Simulation summary

Compound  Space group  Case  Functional  Result
tetragonal Li2PdH4  I4/mmm  neutral H vacancy defect (VH), 28-atom cell  HSE06  computed widest gap near the Fermi level 1.214 eV; computed gap between filled and empty levels 0.289 eV; net spin moment of the cell 0.999 μB; largest spin moment on one atom 0.378 μB
ScCu2InO4  P-3m1  Mg substituting for Cu, 12.5% Mg  HSEsol  computed widest gap near the Fermi level 1.553 eV; computed gap between filled and empty levels 0.000 eV
monoclinic Zn6S2Se3Te  Pm  -  r2SCAN  computed widest gap near the Fermi level 1.319 eV; computed gap between filled and empty levels 1.319 eV
Ga2Al2GeO8  C2/m  N substituting for O (next to 1 Ga and 2 Ge), 1 in 16  HSE06@PBE  computed widest gap near the Fermi level 3.312 eV; computed gap between filled and empty levels 3.312 eV; net spin moment of the cell 1 μB; largest spin moment on one atom 0.298 μB